Simulation summary

crystal	system	theory	remark	result
gas-phase reaction InHBr2 → InHBr + Br	-	PBE0-D3(BJ)	not checked against measurements	reaction enthalpy for bond cleavage at 298 K 327.7 kJ mol⁻¹; reaction entropy at 298 K and 1 bar 134 J/(mol K)
gas-phase reaction Ir(C5Me5)(cod) → Ir(C5Me5) + cod	cod: 1,5-cyclooctadiene	r2SCAN-D4//PBE0-D3(BJ)	not checked against measurements	reaction enthalpy for bond cleavage at 298 K 481.3 kJ mol⁻¹
gas-phase reaction Ru(CO)4(PMe3) → Ru(CO)3(PMe3) + CO	-	CCSD(T)//PBE0-D3(BJ)	-	reaction enthalpy for bond cleavage at 298 K 138.0 kJ mol⁻¹
the gas-phase reaction NbCl4(NEt2) → NbCl4 + NEt2	-	ωB97M(2)//PBE0-D3(BJ)	not checked against measurements	reaction enthalpy for bond cleavage at 298 K 260.2 kJ mol⁻¹
the gas-phase reaction AsI2 → AsI + I	-	PBE0-D3(BJ)	-	reaction enthalpy for bond cleavage at 298 K 199.9 kJ mol⁻¹; reaction entropy at 298 K and 1 bar 110 J/(mol K)
gas-phase reaction Ga(nacnac) → Ga + nacnac	nacnac: N,N'-dimethyl-2,4-pentanediiminato	ωB97M-V//PBE0-D3(BJ)	not checked against measurements	reaction enthalpy for bond cleavage at 298 K 383.9 kJ mol⁻¹; reaction Gibbs free energy at 298 K and 1 bar 335 kJ mol⁻¹; reaction Gibbs free energy at 500 K and 1 bar 302 kJ mol⁻¹; reaction Gibbs free energy at 700 K and 1 bar 269 kJ mol⁻¹
the gas-phase reaction PtCpMe3 → PtMe3 + Cp	-	ωB97M(2)//PBE0-D3(BJ)	not checked against measurements; far from the other functionals	reaction enthalpy for bond cleavage at 298 K 344.0 kJ mol⁻¹
gas-phase reaction CHF3 → CF3 + H	-	ωB97M(2)//PBE0-D3(BJ)	-	reaction enthalpy for bond cleavage at 298 K 445.4 kJ mol⁻¹
gas-phase reaction Si(NMe2)3(OMe) → Si(NMe2)3 + OMe	-	CCSD(T)//PBE0-D3(BJ)	not checked against measurements	reaction enthalpy for bond cleavage at 298 K 511.5 kJ mol⁻¹
the gas-phase reaction BiCl2(NiPr2) → BiCl2 + NiPr2	-	ωB97M-V//PBE0-D3(BJ)	not checked against measurements	reaction enthalpy for bond cleavage at 298 K 179.8 kJ mol⁻¹; reaction Gibbs free energy at 298 K and 1 bar 123 kJ mol⁻¹; reaction Gibbs free energy at 500 K and 1 bar 82 kJ mol⁻¹; reaction Gibbs free energy at 700 K and 1 bar 42 kJ mol⁻¹
gas-phase reaction TaF2(OH)3 → TaF2(OH)2 + OH	-	CCSD(T)//PBE0-D3(BJ)	not checked against measurements	reaction enthalpy for bond cleavage at 298 K 486.0 kJ mol⁻¹
gas-phase reaction Cr(dmamp)3 → Cr(dmamp)2 + dmamp	dmamp: 1-dimethylamino-2-methyl-2-propoxo	ωB97M(2)//PBE0-D3(BJ)	not checked against measurements	reaction enthalpy for bond cleavage at 298 K 312.9 kJ mol⁻¹
gas-phase reaction WF6(NMe3) → WF6 + NMe3	-	PBE0-D3(BJ)	this method missed its lab check	reaction enthalpy for bond cleavage at 298 K 37.2 kJ mol⁻¹; reaction entropy at 298 K and 1 bar 174 J/(mol K)
gas-phase reaction Zr(SiH3)Cl3 → Zr(SiH3)Cl2 + Cl	-	PBE0-D3(BJ)	not checked against measurements	reaction enthalpy for bond cleavage at 298 K 496.2 kJ mol⁻¹; reaction entropy at 298 K and 1 bar 153 J/(mol K)
gas-phase reaction LaBr3 → LaBr2 + Br	-	r2SCAN-D4//PBE0-D3(BJ)	not checked against measurements	reaction enthalpy for bond cleavage at 298 K 454.2 kJ mol⁻¹
gas-phase reaction NiI2 → NiI + I	-	ωB97M-V//PBE0-D3(BJ)	spin-orbit coupling is treated only roughly	reaction enthalpy for bond cleavage at 298 K 210.0 kJ mol⁻¹; reaction Gibbs free energy at 298 K and 1 bar 173 kJ mol⁻¹; reaction Gibbs free energy at 500 K and 1 bar 147 kJ mol⁻¹; reaction Gibbs free energy at 700 K and 1 bar 120 kJ mol⁻¹
gas-phase reaction CuCl(PF3) → CuCl + PF3	-	ωB97M-V//PBE0-D3(BJ)	this method missed its lab check; unsure, as CCSD(T) disagrees	reaction enthalpy for bond cleavage at 298 K 139.5 kJ mol⁻¹; reaction Gibbs free energy at 298 K and 1 bar 94 kJ mol⁻¹; reaction Gibbs free energy at 500 K and 1 bar 62 kJ mol⁻¹; reaction Gibbs free energy at 700 K and 1 bar 31 kJ mol⁻¹
gas-phase reaction TaF5(NH2Me) → TaF5 + MeNH2	-	CCSD(T)//PBE0-D3(BJ)	not checked against measurements	reaction enthalpy for bond cleavage at 298 K 147.1 kJ mol⁻¹
the gas-phase reaction Sn(NH2)(NMe2)3 → Sn(NH2)(NMe2)2 + NMe2	-	CCSD(T)//PBE0-D3(BJ)	not checked against measurements	reaction enthalpy for bond cleavage at 298 K 246.9 kJ mol⁻¹
the gas-phase reaction AlMe2(dmp) → AlMe2 + dmp	dmp: 3-dimethylaminopropyl	ωB97M(2)//PBE0-D3(BJ)	not checked against measurements	reaction enthalpy for bond cleavage at 298 K 439.6 kJ mol⁻¹
the gas-phase reaction Zn(allyl)Cl → ZnCl + allyl	-	ωB97M-V//PBE0-D3(BJ)	not checked against measurements	reaction enthalpy for bond cleavage at 298 K 241.7 kJ mol⁻¹; reaction Gibbs free energy at 298 K and 1 bar 198 kJ mol⁻¹; reaction Gibbs free energy at 500 K and 1 bar 167 kJ mol⁻¹; reaction Gibbs free energy at 700 K and 1 bar 136 kJ mol⁻¹
the gas-phase reaction SnH3(OtBu) → SnH2(OtBu) + H	-	ωB97M(2)//PBE0-D3(BJ)	-	reaction enthalpy for bond cleavage at 298 K 311.2 kJ mol⁻¹
gas-phase reaction TiF4(AsH3) → TiF4 + AsH3	-	ωB97M-V//PBE0-D3(BJ)	not checked against measurements	reaction enthalpy for bond cleavage at 298 K 10.9 kJ mol⁻¹; reaction Gibbs free energy at 298 K and 1 bar -24 kJ mol⁻¹; reaction Gibbs free energy at 500 K and 1 bar -50 kJ mol⁻¹; reaction Gibbs free energy at 700 K and 1 bar -77 kJ mol⁻¹
gas-phase reaction TaF4(NHMe) → TaF4 + NHMe	-	ωB97M-V//PBE0-D3(BJ)	not checked against measurements	reaction enthalpy for bond cleavage at 298 K 380.8 kJ mol⁻¹; reaction Gibbs free energy at 298 K and 1 bar 328 kJ mol⁻¹; reaction Gibbs free energy at 500 K and 1 bar 291 kJ mol⁻¹; reaction Gibbs free energy at 700 K and 1 bar 255 kJ mol⁻¹